Computed values

HISS run on Sc3SiSe, (100)-oriented film, ~15 Å thick, indexed on the ordered crystal's axes, outermost Sc replaced by Fe (remark: doubtful: this k-mesh is coarse for a metal) finished: work function = 4.43 eV
SG4 run on tetragonal LaRu2GeP (No. 107), (100) slab, 6.2 Å thick film finished: density of electronic states g(E) within roughly 0.2 eV on either side of the Fermi level = 0.833 states/eV per atom
r2SCAN+D3(BJ) run on Lu2CAt2 (P-3m1) finished: unit-cell edge length a = 3.819 Å, unit-cell parameter c = 10.57 Å, volumetric mass density = 9.728 g/cc, mean NN distance = 2.770 Å, mean nearest-neighbour (NN) distance of lutetium for a coordination number of 3 = 2.532 Å
r2SCAN+rVV10 run on monoclinic LaIrO4 (No. 14), (001) slab, 3.7 Å thick film finished: calculated bandgap energy = 0.96 eV
optB88-vdW run on monoclinic Ti2VSe6 (No. 12), 2D sheet, 1L (remark: doubtful: it includes the strain energy of another functional's geometry) finished: ΔE_f = -0.96 eV atom⁻¹
optB88-vdW run on monoclinic Ge2SnF8 (No. 12), 2D sheet, 1L finished: effective mass of electrons = 0.71 m0
PET-OMat-S (machine-learned potential) run on monoclinic Al2B5N7 (No. 5) finished: ΔE_f = -1.07 eV atom⁻¹
mBEEF run on PbFCl-type europium oxychloride, neutral Li_i center, 24-atom supercell finished: density of electronic states g(E) within roughly 0.4 eV on either side of the Fermi level = 0.790 states/eV per atom, spin polarisation in the vicinity of the Fermi level = 100 %, net spin magnetization integrated over the cell = 49 Bohr magnetons, highest spin moment of any atom = 6.200 Bohr magnetons